Simulation summary

Task: estimate the ωB97X-D3(BJ) result for the protonolysis reaction InHCl<sub>2</sub>(g) + H<sub>2</sub>(g) → InH<sub>2</sub>Cl(g) + HCl(g).
Answer: length of the newly formed In–H bond in the first product 1.70 angstrom, Mayer bond order between the newly bonded In and H atoms in the first product 0.95, Hirshfeld partial charge on the In atom of the first product 0.55 e, length of the newly formed H–Cl bond in the second product 1.28 angstrom and BO_Mayer(H–Cl) of the new bond in product 2 0.99